We ran DFT (r2SCAN) on B at the Cu/SiO2 coincidence phase boundary, (111) plane of Cu against the O-terminated (0001) plane of α-quartz SiO2 (substitution at the most open Cu site, coverage one solute per 0.66 nm², 4 and 1 surface cells matched, relative rotation 0°, SiO2 strained 2.8% and 2.8%) (remark: not checked against measurements; an idealized interface, with no sites tried inside the SiO2) and found that its solute segregation energy, referenced to an interstitial site in bulk Cu (negative values favour segregation) is -3.18 eV.
When N at the coincidence interface of Cu(111) with N-terminated wurtzite AlN(000-1) (one solute atom per 0.72 nm², matched at 13:9 surface cells, rotated by 13.9°, AlN strained by -2.2% and -2.2%) is calculated with DFT (r2SCAN) (remark: not checked against measurements; an idealized interface, with no sites tried inside the AlN; the cell's two interfaces act on each other across the thin layer), the energy change on moving the solute from an interstitial site in bulk Cu to the most stable segregation site is -0.55 eV.
We ran DFT (r2SCAN) on N segregated to the coincidence interface between Cu(001) and TiN(001) (substituting on the most compressed Cu site, one solute atom per 0.83 nm², matched at 13:9 surface cells, rotated by 33.7°, TiN strained by 1.5% and 1.5%) (remark: not checked against measurements; an idealized interface, with no sites tried inside the TiN) and found that its solute segregation energy, referenced to an interstitial site in bulk Cu (negative values favour segregation) is 0.05 eV.